tantalum(V) oxide (space group Pbam, #55), -1.2% biaxial strain in the (010) plane
functional: LDA
hole eff. mass (directional harmonic avg.): 4.517 m_0
energy difference ΔE with respect to the unstrained lattice: 1.339 meV per atom
mean in-plane normal stress in the tension-positive convention: -0.783 GPa

BiSb3Se4Te2 (space group Pm, #6), +3% biaxial strain in the (001) plane
functional: TPSS
remark: doubtful: the gap is so narrow that the bands may be inverted
hole eff. mass (directional harmonic avg.): 0.116 m_0

C40 chromium disilicide, +2.4% uniaxial strain along [0001], other dimensions held
functional: rSCAN
hole eff. mass (directional harmonic avg.): 1.214 m_0
energy difference ΔE with respect to the unstrained lattice: 8.222 meV per atom
uniaxial stress (tension positive): 9.507 GPa
experiment: unstrained CrSi2 (C40, P6222): hole mass 5 m_e (density-of-states, approximate)

GaScLa2O6 (space group P4/mmm, #123)
functional: PBE
remark: doubtful
hole eff. mass (directional harmonic avg.): 0.808 m_0

thallium indium disulfide (space group R-3m, #166)
functional: GLLB-SC
hole eff. mass (directional harmonic avg.): 0.339 m_0

CdZn5S6 (space group P3m1), at 1 GPa
functional: r2SCAN
hole eff. mass (directional harmonic avg.): 0.625 m_0

MgZn3O4 (space group P3m1), +3% biaxial strain in the (0001) plane
functional: r2SCAN
hole eff. mass (directional harmonic avg.): 0.989 m_0

Al2GaInP4 (space group Pm, #6)
functional: r2SCAN
hole eff. mass (directional harmonic avg.): 0.401 m_0

GaAl5P6 (space group Cm), +3% biaxial strain in the (100) plane, other dimensions held
functional: LDA
hole eff. mass (directional harmonic avg.): 0.300 m_0

chromium oxybromide, isolated sheet, -1.5% biaxial strain in its plane
functional: optB86b-vdW
hole eff. mass (directional harmonic avg.): 0.587 m_0
maximum spin magnetic moment on a single atom: 2.818 Bohr magnetons

SnGeSiN4 (space group Pm, #6), -2.4% biaxial strain in the (100) plane
functional: PBE
remark: doubtful
hole eff. mass (directional harmonic avg.): 3.019 m_0

Al5P3As2 (space group R3m, #160), +1.5% biaxial strain in the (0001) plane
functional: PBE+D3(BJ)
hole eff. mass (directional harmonic avg.): 0.301 m_0

LiH2AlCO5 (space group Imma, #74)
functional: PBE+D3(BJ)
remark: doubtful
hole eff. mass (directional harmonic avg.): 3.616 m_0

Te6O11Br2 (space group Cmcm, #63)
functional: r2SCAN
hole eff. mass (directional harmonic avg.): 1.111 m_0

PbSi5Ge6 (space group C2, #5)
functional: GFN1-xTB (tight binding)
hole eff. mass (directional harmonic avg.): 0.172 m_0
modulus of rigidity (Hill average): 34.04 GPa
E_Hill: 87.88 GPa
Poisson's ratio (Voigt–Reuss–Hill average): 0.291
speed of sound (longitudinal, polycrystalline): 5.096 km s⁻¹

NbTaLi2O6 (space group R-3, #148)
functional: revPBE
hole eff. mass (directional harmonic avg.): 1.742 m_0

ZnCd2MgTe4 (space group Cm, #8), +3% shear strain between [100] and [010]
functional: PBEsol
hole eff. mass (directional harmonic avg.): 0.224 m_0
energy difference ΔE with respect to the unstrained lattice: 1.046 meV per atom
shear component of the stress tensor: 0.340 GPa

HgZn3S4 (space group P3m1)
functional: PBE
hole eff. mass (directional harmonic avg.): 0.415 m_0

clinopyroxene magnesium metagermanate (space group C2/c, #15), +1.2% uniaxial strain along [001]
functional: r2SCAN
hole eff. mass (directional harmonic avg.): 2.056 m_0

GaIn3Se4 (space group Pm, #6), -3.6% uniaxial strain along [100], other dimensions held
functional: r2SCAN+D4
hole eff. mass (directional harmonic avg.): 0.239 m_0

Zr2SrBaO6 (space group P4/mmm, #123), +0.75% biaxial strain in the (001) plane
functional: PBE
remark: doubtful
hole eff. mass (directional harmonic avg.): 1.230 m_0

CsNaF2 (space group R-3m)
functional: PBE
remark: doubtful
hole eff. mass (directional harmonic avg.): 2.279 m_0

MgGeZnO3 (space group P3m1, #156), on the lattice of MgCdZnO3
functional: PBE
hole eff. mass (directional harmonic avg.): 7.569 m_0

PbGe3Te4 (space group Pm, #6)
functional: r2SCAN
hole eff. mass (directional harmonic avg.): 0.218 m_0

indium(III) phosphide (space group R-3m, #166), at 12 GPa
functional: LDA
remark: doubtful: the gap is so narrow that the bands may be inverted
hole eff. mass (directional harmonic avg.): 0.216 m_0
experiment: InP (F-43m) at ambient pressure: hole mass 0.6 m_e (300 K)

Y2Ba3O6 (space group I4/mmm, #139)
functional: PBEsol
hole eff. mass (directional harmonic avg.): 1.451 m_0

K2PbO3 (space group Cmcm)
functional: AM05
remark: doubtful
hole eff. mass (directional harmonic avg.): 2.231 m_0

Ba2BiTaO6 (space group R-3), +1% uniaxial strain along [1-100]
functional: PBE
remark: doubtful: the cells may differ in a second way, such as a distortion that only some of them made, so their differences needn't come from the stated change
hole eff. mass (directional harmonic avg.): 0.439 m_0
energy difference ΔE with respect to the unstrained lattice: -0.239 meV per atom
uniaxial stress (tension positive): 1.022 GPa

Cd3Pb2S4Se (space group Imm2, #44), -0.75% biaxial strain in the (001) plane
functional: rev-vdW-DF2
hole eff. mass (directional harmonic avg.): 0.835 m_0

magnesium cobaltite (space group Pmmn, #59), -3.6% biaxial strain in the (100) plane
functional: r2SCAN+rVV10
remark: doubtful
hole eff. mass (directional harmonic avg.): 3.111 m_0

HfGe2SiO8 (space group Pmmm, #47), at 7.5 GPa
functional: mBJ
hole eff. mass (directional harmonic avg.): 2.181 m_0

Bi2Sr3O8 (space group R-3m, #166), on the lattice of Sr3V2O8
functional: r2SCAN
hole eff. mass (directional harmonic avg.): 0.672 m_0